Simulation summary

CoRhAl2 (P4/mmm) was studied in r2SCAN, where its average volume of cobalt atoms by Bader partitioning equals 16.9 Å³, its average volume of rhodium atoms by Bader partitioning equals 22.6 Å³ and its average volume of aluminum atoms by Bader partitioning equals 5.2 Å³.

BiGaAu$_{2}$ (Pmmn, No. 59) was studied in r2SCAN, where its real part ε$_{1}$ of the complex permittivity for 633 nm light equals -23 and its imaginary part of the dielectric function at 633 nm equals 20.